DFT results

Crystal & System & Functional & Remark & E$_{IS}$ relative to neutral site + HCl(g) [eV] & Transition-state energy relative to the isolated neutral site and gas-phase HCl [eV] & FS energy referenced to the separated reactants, neutral site and gas-phase HCl [eV] \\
\hline
regular Si-O bond near the interface of HfO$_{2}$/SiO$_{2}$ on a Si$_{0.75}$Ge$_{0.25}$(001) layer strained to Si & 0.5 Å into the amorphous SiO2 from interface 1, the upper (001) face of Si0.75Ge0.25 against SiO2, total charge 0, reaction: Si-O + HCl → Si-Cl + H-O & HISS & one path at one site in one model; an end point may not be fully relaxed; not checked against measurements & 0.72 & 1.45 & 0.63 \\
oxygen vacancy near the SiO$_{2}$/Si(001) interface & 5.9 Å into the amorphous SiO2 from interface 1, total charge 0, reaction: Si-Si + HCl → Si-Cl + H-Si & HISS & one path at one site in one model; an end point may not be fully relaxed; may include a change elsewhere in the stack; not checked against measurements & 0.52 & 2.64 & 0.94 \\